First-principles data

solid In(C8H18PS2)3 (C8H18PS2 has SMILES CC(C)CP(=S)([S-])CC(C)C), molecular solid, R$\bar{3}$, 2 f.u. per primitive cell
functional: PBE0-D4//rev-vdW-DF2
remark: the same calculation in rev-vdW-DF2 missed its lab check on differences between like compounds; melting and decomposition are ignored; this method overstates metal-organics' vapor pressures, on average over tenfold
log10 vapour pressure (Pa) at 25 °C: -10.8
log10 vapour pressure (Pa) at 275 °C: 3.1
log10 vapour pressure (Pa) at 325 °C: 4.5
log10 vapour pressure (Pa) at 375 °C: 5.6
sublimation point at 1 Torr: 517 K

solid Al2(C7H17N2O)2(Me)4 (C7H17N2O has SMILES CN(C)CC([O-])CN(C)C), molecular crystal in P$\bar{1}$, 1 formula unit in the primitive cell, hypothetical structure modelled on the In analogue, disorder replaced by one ordered configuration
functional: r2SCAN-D4//rev-vdW-DF2
remark: the same calculation in rev-vdW-DF2 missed its lab check on differences between like compounds; melting and decomposition are ignored; this method overstates metal-organics' vapor pressures, on average over tenfold
log10 vapour pressure (Pa) at 25 °C: -0.9
log10 vapour pressure (Pa) at 75 °C: 1.9
log10 vapour pressure (Pa) at 125 °C: 4.0
log10 vapour pressure (Pa) at 175 °C: 5.6
sublimation point at 1 Torr: 353 K

solid Cr(C5H4Me)2, molecular crystal, space group P21/c, 4 formula units per primitive cell
functional: r2SCAN+rVV10//rev-vdW-DF2
remark: the same calculation in rev-vdW-DF2 missed its lab check on differences between like compounds; melting and decomposition are ignored
log10 vapour pressure (Pa) at 25 °C: -0.8
log10 vapour pressure (Pa) at 75 °C: 1.6
log10 vapour pressure (Pa) at 125 °C: 3.3
sublimation point at 1 Torr: 362 K

solid La(thd)3(bipy), hypothetical molecular crystal isostructural with its dysprosium counterpart, space group P$\bar{1}$, 2 formula units per primitive cell
functional: r2SCAN-D4//rev-vdW-DF2
remark: the same calculation in rev-vdW-DF2 missed its lab check on differences between like compounds; melting and decomposition are ignored; this method overstates metal-organics' vapor pressures, on average over tenfold; a very soft mode may overstate the entropy and pressure
log10 vapour pressure (Pa) at 25 °C: -8.8
log10 vapour pressure (Pa) at 175 °C: 2.1
log10 vapour pressure (Pa) at 225 °C: 4.3
log10 vapour pressure (Pa) at 275 °C: 6.0
sublimation point at 1 Torr: 449 K